First-principles data

When Zn6S4TeSe in R3 is calculated with PBE+D3, the volume is 21.8 Å³/atom.